Simulation summary

With r²SCAN ΔSCF, we obtain for Cl on S's site next to Ti on Mo's site in 2H-MoS2 in P63/mmc (2H polytype, at the measured lattice, charge -1, atom: Ti with 5 S at 2.39 to 2.40 Å and 1 Cl at 2.47 Å, part of the defect) (remark: such values missed their lab check, which had only other elements) a Ti 2p core-level binding energy shift relative to substitutional Ti on the Mo site in charge state -2 of 0.63 eV, an initial-state contribution to the Ti 2p core-level shift relative to substitutional Ti on the Mo site in charge state -2 of 0.67 eV and a core-hole screening contribution to the Ti 2p binding-energy shift with respect to substitutional Ti_Mo with charge -2 of -0.04 eV.

Calculations on a pair made of Ti substituting for Hf and La substituting for Hf in ordered Hf0.5Zr0.5O2 in Pc, No. 7 (polar orthorhombic phase, Hf and Zr in alternate (001) planes, charge -1, atom: Ti with 7 O at 1.81 to 2.58 Å, part of the defect) with r²SCAN ΔSCF (remark: such values missed their lab check, which had only other elements) yield a Ti 2p core-level binding energy shift relative to substitutional Ti on the Hf site in charge state 0 of -0.32 eV, an initial-state contribution to the Ti 2p core-level shift relative to substitutional Ti on the Hf site in charge state 0 of -0.44 eV and a core-hole screening contribution to the Ti 2p binding-energy shift with respect to substitutional Ti_Hf with charge 0 of 0.12 eV.